According to PBEsol, HfVC (P3m1) has a net spin moment of 0.1 μ_B/atom.
At the PBEsol level, FeRu (Fd3̄m) (remark: not the ground state) shows a net spin moment of 0.8 μ_B/atom.
According to WC, La2FeScO6 (R-3) has a net spin moment of 0.5 μ_B/atom.
According to r2SCAN, Ti₃VO₈ (C2/m) ([010] axis strained uniaxially by +1.5%) has a net spin moment of 0.1 μ_B/atom.